Calculated properties

GeSn3O8 (C2/m, No. 12) by PBE -> mean bond length between the Sn site and its 6 nearest neighbours 2.085 angstrom
HfSn3O8 (P2/m, No. 10) by PBE -> mean bond length between the Sn site and its 6 nearest neighbours 2.088 angstrom
Sn4SSeTe6 (Pm) by rev-vdW-DF2 -> mean bond length between the Sn site and its 6 nearest neighbours 2.986 angstrom
Ag2PbSnS4 (C2/m, No. 12) by PBEsol -> mean bond length between the Sn site and its 6 nearest neighbours 2.707 angstrom
BaCaSn2O6 (Pm) by PBEsol -> mean bond length between the Sn site and its 6 nearest neighbours 2.047 angstrom
SnSe2O6 (P21/c) by PBE -> mean bond length between the Sn site and its 6 nearest neighbours 2.086 angstrom
Sn6S5Se (P2/m) by r2SCAN -> mean bond length between the Sn site and its 6 nearest neighbours 2.923 angstrom
Sn6SSe3Te2 (C2/m, No. 12) by r2SCAN -> mean bond length between the Sn site and its 6 nearest neighbours 3.056 angstrom
K2MgSnF6 (C2/m, No. 12) by PBE -> mean bond length between the Sn site and its 6 nearest neighbours 2.410 angstrom
VSnTe4 (P2/m, No. 10) by rVV10 (remark: not the ground state) -> mean bond length between the Sn site and its 6 nearest neighbours 3.056 angstrom
NbSn2Te6 (C2/m, No. 12) by PBEsol -> mean bond length between the Sn site and its 6 nearest neighbours 2.998 angstrom
Sn2SeTe (C2/m, No. 12) by PBEsol -> mean bond length between the Sn site and its 6 nearest neighbours 3.063 angstrom
H2CdSnO4 (Pm) by PBEsol -> mean bond length between the Sn site and its 6 nearest neighbours 2.098 angstrom
Mg3SnO4 (C2/m) by PBE -> mean bond length between the Sn site and its 6 nearest neighbours 2.492 angstrom
SnZrSe3Te (P21/m, No. 11) by PBE+D3(BJ) -> mean bond length between the Sn site and its 6 nearest neighbours 2.848 angstrom
TaSn3Se5Te3 (Pm, No. 6) by PBE+D3(BJ) -> mean bond length between the Sn site and its 6 nearest neighbours 2.955 angstrom
SnGe3O8 (C2/m, No. 12) by PBEsol -> mean bond length between the Sn site and its 6 nearest neighbours 2.040 angstrom
Li2SnO3 (C2/c) by PBE -> mean bond length between the Sn site and its 6 nearest neighbours 2.095 angstrom
HfSnO4 (C2/m, No. 12) by PBE -> mean bond length between the Sn site and its 6 nearest neighbours 2.096 angstrom
TaSnS2Se2 (C2/m) by PBE+D3(BJ) -> mean bond length between the Sn site and its 6 nearest neighbours 2.712 angstrom
SnSSe (P2/m, No. 10) by PBE+D3(BJ) -> mean bond length between the Sn site and its 6 nearest neighbours 2.657 angstrom